Calculated properties

Task: estimate the r2SCAN result for rhombohedral AsLuOZn (space group R-3m) (temperature: 300).
Answer: phonon thermal conductivity κph in the direction where it is highest, from the Boltzmann equation with r2SCAN at 300 K 4.63 W/m-K, lowest principal lattice thermal conductivity at 300 K from the phonon Boltzmann equation with r2SCAN force constants 2.97 W/m-K, ratio of maximum to minimum directional lattice thermal conductivity at 300 K from the Boltzmann transport equation with the r2SCAN functional 1.56, mean κ_lat at 300 K with no phonon–isotope scattering (r2SCAN phonon BTE) 4.11 W/m-K, average frequency-normalised phonon broadening at 300 K at the r2SCAN level 3.0 % and phonon mean-free-path at a normalised accumulated thermal conductivity of 0.5 at 300 K (Peierls–Boltzmann equation, r²SCAN) 22.4 nm

Task: estimate the r2SCAN result for tetragonal copper zinc gallium sulfide (CuZn2GaS4) (space group I-42m) (temperature: 300).
Answer: phonon thermal conductivity κph in the direction where it is highest, from the Boltzmann equation with r2SCAN at 300 K 16.42 W/m-K, lowest principal lattice thermal conductivity at 300 K from the phonon Boltzmann equation with r2SCAN force constants 15.71 W/m-K, ratio of maximum to minimum directional lattice thermal conductivity at 300 K from the Boltzmann transport equation with the r2SCAN functional 1.04, mean κ_lat at 300 K with no phonon–isotope scattering (r2SCAN phonon BTE) 16.18 W/m-K, average frequency-normalised phonon linewidth at 300 K (Boltzmann transport, r2SCAN) 2.3 % and r2SCAN BTE coherent share of κ_lat at 300 K 1 %